## a-InGaZnO4 (cooling rate 3 K/ps), O atom (bonded to 2 In and 1 Ga at 1.83 to 2.11 Å), defect-free, melt-quenched sample 1
r²SCAN with semicore states results
remark: such values missed their lab check; a learned potential made the glass
¹⁷O quadrupolar coupling constant C_Q: 5.45 MHz

## amorphous In-Ga-Zn oxide (In:Ga:Zn = 4:1:1), O atom (bonded to 3 In and 1 Ga at 1.92 to 2.44 Å), defect-free, quenched sample 2
r²SCAN results
remark: such values missed their lab check; a learned potential made the glass
¹⁷O quadrupolar coupling constant C_Q: -1.97 MHz
EFG asymmetry parameter η: 0.65

## amorphous In2O3 (a-In2O3), O atom (bonded to 3 In; 3.03 Å from the defect) at interstitial H (charge -1; as H on metal; nearest metals In at 1.9 Å, In at 2.0 Å, In at 2.9 Å, In at 3.0 Å and In at 3.2 Å)
LAK on r²SCAN geometries results
remark: such values missed their lab check; a learned potential made the glass; usually not the lowest form at this charge
¹⁷O quadrupolar coupling constant C_Q: 5.54 MHz

## amorphous multicomponent oxide with In, Ga and Zn cations in a mole ratio of 2:1:2, O atom (bonded to 1 In, 1 Ga and 1 Zn; 3.94 Å from the defect) at an O vacancy (charge +2; the missing O was bonded to 3 In; nearest metals In at 2.2 Å, In at 2.9 Å, In at 3.0 Å, Zn at 3.1 Å and Ga at 3.6 Å)
r²SCAN results
remark: such values missed their lab check; a learned potential made the glass
¹⁷O quadrupolar coupling constant C_Q: 5.94 MHz
EFG asymmetry parameter η: 0.33